In5AlN4P2 in #8
functional: PET-OMat-S (machine-learned potential)
lowest zone-center optical phonon frequency (negative if imaginary): 51.41 1/cm

h-BN in P63/mmc, -0.8% uniaxial strain along [11-20]
functional: rev-vdW-DF2
remark: doubtful: the cell may not be fully relaxed
lowest zone-center optical phonon frequency (negative if imaginary): 34.66 1/cm

MoSTe in #216
functional: SevenNet-0 (machine-learned potential)
lowest zone-center optical phonon frequency (negative if imaginary): 40.31 1/cm

carbon dioxide in #20
functional: PET-OMAD-S (machine-learned potential)
lowest zone-center optical phonon frequency (negative if imaginary): -126.2 1/cm

ordered AlSe0.5S0.5 in #187, on the lattice of Ga2SeS
functional: PBE+D3(BJ)
lowest zone-center optical phonon frequency (negative if imaginary): 31.27 1/cm
orientationally averaged electronic relative permittivity ε_r,∞: 6.524

B20 cobalt monosilicide, +1.5% shear strain between [001] and [110]
functional: DFT-PBE
lowest zone-center optical phonon frequency (negative if imaginary): 187.7 1/cm

PdCo2NiSi8 in #12
functional: MACE-MPA-0 (machine-learned potential)
lowest zone-center optical phonon frequency (negative if imaginary): 68.78 1/cm

alpha-titanium
functional: DFT-PBEsol
lowest zone-center optical phonon frequency (negative if imaginary): 128.2 1/cm